First-principles data

Q: What does Boltzmann equation in r2SCAN+rVV10 give for YInSe₂ in R3̄m, #166?
A: The mean fractional phonon linewidth at T = 300 K from r²SCAN Boltzmann transport calculations is 9.46 %.